RbGeBr₃ in Pna2₁, no. 33, conduction electrons by r2SCAN + SOC => thermopower at 600 K for a doping level of 1e+18 cm⁻³ -607 μV K⁻¹, thermopower at 600 K for a doping level of 1e+19 cm⁻³ -412 μV K⁻¹, thermopower at 600 K for a doping level of 1e+20 cm⁻³ -239 μV K⁻¹, thermopower at 600 K for a doping level of 1e+21 cm⁻³ -110 μV K⁻¹